DFT results

LaMg2Si2 (P-3m1) / SevenNet-0 (machine-learned potential) / bulk modulus: 51 GPa
Be4ZnS5 (I-4m2) / PET-OMat-S+D3(BJ) (machine-learned potential) / bulk modulus: 95 GPa
CaMnAsH (P4/nmm) / PET-OMat-S (machine-learned potential) / bulk modulus: 63 GPa
PtCo3 (Imm2) / PBEsol / bulk modulus: 247 GPa
PdAg (Pmmn) / MACE-MPA-0 (machine-learned potential) / bulk modulus: 116 GPa
Al2TeSe4 (C2/m) / rVV10 / bulk modulus: 22 GPa
V4Pd (Fmmm) / MEAM (force field) / bulk modulus: 170 GPa
VRh3 (Pm-3m) / vdW-DF-C09 / bulk modulus: 285 GPa